Simulation summary

| formula | symmetry | case | functional | result | experimental value |
|---|---|---|---|---|---|
| Ir2Co3Rh | Pmm2, orthorhombic | - | DFT (r2SCAN) | lattice constant a 2.656 Å; lattice constant b 3.654 Å; lattice constant c 7.881 Å; density 14.42 g/cm³; mean distance to the nearest neighbour 2.553 Å | - |
| C8H8OS2 | P-1, triclinic | +0.5% biaxial strain in the (001) plane | r²SCAN+D3(BJ) | lattice constant a 6.779 Å; lattice constant b 7.870 Å; lattice constant c 8.073 Å; density 1.565 g/cm³; mean distance to the nearest neighbour 1.213 Å; shortest distance from C to its first shell of neighbours 1.088 Å | - |
| Ag4TeO5 | I4/m | - | DFT (r2SCAN) | lattice constant a 8.396 Å; lattice constant c 3.895 Å; density 7.730 g/cm³; mean distance to the nearest neighbour 2.084 Å | - |
| Sc3RuCoGa4 | P-6, hexagonal | -1.6% biaxial strain in the (0001) plane | DFT (r2SCAN) | lattice constant a 7.112 Å; lattice constant c 3.312 Å; density 6.566 g/cm³; mean distance to the nearest neighbour 2.597 Å; shortest distance from Sc to its first shell of neighbours 2.630 Å; longest distance from Sc to its first shell of neighbours 3.312 Å | - |
| MnFeCo3Ni3 | P4mm, tetragonal | - | DFT (PBEsol) | lattice constant a 3.485 Å; lattice constant c 6.957 Å; density 9.112 g/cm³; mean distance to the nearest neighbour 2.447 Å | - |
| Ga2Al3NP4 | R3m, rhombohedral | - | hybrid DFT (HSE06) | lattice constant a 3.721 Å; lattice constant c 45.68 Å; density 3.258 g/cm³; mean distance to the nearest neighbour 2.217 Å | - |
| WMo5N3 | P3m1, trigonal | - | DFT (r2SCAN) | lattice constant a 2.879 Å; lattice constant c 15.01 Å; density 10.88 g/cm³; mean distance to the nearest neighbour 2.147 Å; shortest distance from N to its first shell of neighbours 2.142 Å; longest distance from N to its first shell of neighbours 2.164 Å | - |
| Cs5CoSeO2 | P4/mmm, tetragonal | - | DFT (PBEsol) | lattice constant a 5.807 Å; lattice constant c 9.267 Å; density 4.434 g/cm³; mean distance to the nearest neighbour 2.626 Å | - |
| NaHoO2 | R-3m, rhombohedral | - | DFT (PBEsol) | lattice constant a 3.378 Å; lattice constant c 16.48 Å; density 6.730 g/cm³; mean distance to the nearest neighbour 2.331 Å | - |
| BaPd2Ga | R-3m | -0.5% biaxial strain in the (0001) plane | DFT (r2SCAN) | lattice constant a 4.399 Å; density 7.413 g/cm³; mean distance to the nearest neighbour 2.772 Å; longest distance from Ba to its first shell of neighbours 3.785 Å; strain normal to the (0001) plane 0.378 % | - |
| YAP (yttrium orthoaluminate) | - | +3% biaxial strain in the (100) plane | DFT (r2SCAN) | lattice constant a 5.200 Å; lattice constant b 7.597 Å; lattice constant c 5.336 Å; density 5.164 g/cm³; mean distance to the nearest neighbour 1.994 Å; shortest distance from O to its first shell of neighbours 1.911 Å | YAlO3 (perovskite, Pnma): a = 3.68 Å (pseudocubic one-formula cell, on the paper's own axes); unstrained YAlO3 (Pnma): density 5.37 g/cm³ (298 K, Ce-activated) |
| Hf3PtSe8 | P1 | - | HSE06+D3 | lattice constant a 7.343 Å; lattice constant b 7.357 Å; lattice constant c 11.55 Å; density 7.645 g/cm³; mean distance to the nearest neighbour 2.579 Å; shortest distance from Se to its first shell of neighbours 2.515 Å | - |
| Sr5Co2TaO10 | P1, triclinic | - | PBE+U | lattice constant a 5.484 Å; lattice constant b 5.486 Å; lattice constant c 9.939 Å | - |
| Al5PSb4 | I-4, tetragonal | at 3 GPa | DFT (r2SCAN) | lattice constant a 9.395 Å; lattice constant c 5.947 Å; density 4.131 g/cm³; mean distance to the nearest neighbour 2.495 Å | - |
| InHfZr4N4 | Cm, monoclinic | - | DFT (r2SCAN) | lattice constant a 13.85 Å; lattice constant b 3.286 Å; lattice constant c 6.625 Å; density 8.095 g/cm³; mean distance to the nearest neighbour 2.255 Å; β of the conventional cell 103.6 ° | - |
| Y2Ni6AlTl3 | C2/m, monoclinic | +1% biaxial strain in the (100) plane | DFT (r2SCAN) | lattice constant a 10.14 Å; lattice constant b 8.445 Å; lattice constant c 5.691 Å; density 9.427 g/cm³; mean distance to the nearest neighbour 2.542 Å; shortest distance from Tl to its first shell of neighbours 2.567 Å | - |